DFT results

Compound  Symmetry  Method  Re(ε) at 633 nm  Imaginary dielectric function ε2(633 nm)
monoclinic STe₂Y₃  #12  r2SCAN+rVV10  -3.2  8.3
monoclinic Cu₅NiZn  #8  r²SCAN  -12  16
hexagonal Al₆BaPt₄  #187  r²SCAN  -6.5  14
BaPdBi2  Cmmm  r2SCAN+rVV10  -0.73  16